Simulation summary

At the HISS + transition-state theory with a kT/h prefactor level, a •Si≡C_3 centre near the polar-face 4H-SiC/SiO$_2$ interface (0.8 Å into the 4H-SiC from interface 1, the Si face, (0001), of 4H-SiC against SiO2, total charge 0, reaction: Si-H + H′2 → Si-H′ + HH′) (remark: one path at one site in one model; an end point may not be fully relaxed; the products have a lower arrangement; the same calculation in HSE06 missed its lab check) shows a decadic logarithm of the ZPVE-corrected rate constant of the reverse reaction in s⁻¹ at 125 °C of -23.3 and a decadic logarithm of the ZPVE-corrected rate constant of the reverse reaction in s⁻¹ at 400 °C of -8.3. According to r²SCAN + transition-state theory with a kT/h prefactor, an O-vacancy defect close to the Al$_2$O$_3$ (amorphous)/ZnO(11$\bar{2}$0) heterointerface (2.1 Å into the amorphous Al2O3 from interface 1, total charge +2, reaction: H in the O vacancy + H on a nearby anion → the vacancy + H2) (remark: one path at one site in one model; only one step of a longer route, starting from an intermediate; not checked against measurements) has a decadic logarithm of the ZPVE-corrected rate constant of the reverse reaction in s⁻¹ at 125 °C of 8.5 and a decadic logarithm of the ZPVE-corrected rate constant of the reverse reaction in s⁻¹ at 400 °C of 10.5. According to HISS + transition-state theory with a kT/h prefactor, an N dangling bond (backed by two Si) near the interface of Si2N2O on Si(001) (0.9 Å into the amorphous Si2N2O from interface 1, total charge +1, reaction: N-H → bare N + H in a nearby bond) (remark: one path at one site in one model; the atom ends bonded to another, not bare; an end point may not be fully relaxed; not checked against measurements) has a decadic logarithm of the ZPVE-corrected rate constant of the reverse reaction in s⁻¹ at 125 °C of 4.5 and a decadic logarithm of the ZPVE-corrected rate constant of the reverse reaction in s⁻¹ at 400 °C of 8.2. At the HISS + transition-state theory with a kT/h prefactor level, an In dangling bond (backed by two P and one O) near the interface of HfO2 on In-terminated InP(001) (0.9 Å into the InP from interface 2, the lower cation-terminated (001) face of InP against HfO2, total charge 0, reaction: In-H → bare In + H in a nearby bond) (remark: one path at one site in one model; the atom ends bonded to another, not bare; the bonds that change differ from those named; the products have a lower arrangement; not checked against measurements) shows a decadic logarithm of the ZPVE-corrected rate constant of the reverse reaction in s⁻¹ at 125 °C of 2.6 and a decadic logarithm of the ZPVE-corrected rate constant of the reverse reaction in s⁻¹ at 400 °C of 7.1. At the r²SCAN+rVV10 + transition-state theory with a kT/h prefactor level, a Si dangling bond back-bonded to three O atoms near the Si(001)/SiO$_2$ interface, model 3 (3.6 Å into the amorphous SiO2 from interface 2, total charge 0, reaction: Si• + H2O → Si-OH + H) (remark: one path at one site in one model; the bonds that change differ from those named; the products have a lower arrangement; not checked against measurements) shows a decadic logarithm of the ZPVE-corrected rate constant of the reverse reaction in s⁻¹ at 125 °C of 4.3 and a decadic logarithm of the ZPVE-corrected rate constant of the reverse reaction in s⁻¹ at 400 °C of 8.1. According to RPBE + transition-state theory with a kT/h prefactor, the •Si≡O3 defect near the interface of SiO$_2$ on Si-strained Si$_{0.5}$Ge$_{0.5}$(001) (3.6 Å into the amorphous SiO2 from interface 2, total charge 0, reaction: Si-H + HCl → Si-Cl + H2) (remark: one path at one site in one model; the products have a lower arrangement; not checked against measurements) has a decadic logarithm of the ZPVE-corrected rate constant of the reverse reaction in s⁻¹ at 125 °C of -10.4 and a decadic logarithm of the ZPVE-corrected rate constant of the reverse reaction in s⁻¹ at 400 °C of -0.7. At the r²SCAN + transition-state theory with a kT/h prefactor level, a near-interface Ga dangling bond with three As back-bonds at HfO$_2$/GaAs(110) (1.0 Å into the GaAs from interface 1, the upper (110) face of GaAs against HfO2, total charge 0, reaction: Ga• + H2O → Ga-OH + H) (remark: one path at one site in one model; the released atom ends up bonded, not free; may include a change elsewhere in the stack; not checked against measurements) shows a decadic logarithm of the ZPVE-corrected rate constant of the reverse reaction in s⁻¹ at 125 °C of -1.1 and a decadic logarithm of the ZPVE-corrected rate constant of the reverse reaction in s⁻¹ at 400 °C of 4.9. According to r²SCAN + transition-state theory with a kT/h prefactor, Si dangling bond back-bonded to two Si and one O near the interface of the HfO$_2$/SiO$_2$/Si(001) stack (0.6 Å into the Si from interface 1, the upper (001) face of Si against SiO2, total charge +1, reaction: Si-H → bare Si + H in a nearby bond) (remark: one path at one site in one model; the products have a lower arrangement; the same calculation in HSE06 missed its lab check) has a decadic logarithm of the ZPVE-corrected rate constant of the reverse reaction in s⁻¹ at 125 °C of 6.8 and a decadic logarithm of the ZPVE-corrected rate constant of the reverse reaction in s⁻¹ at 400 °C of 9.5.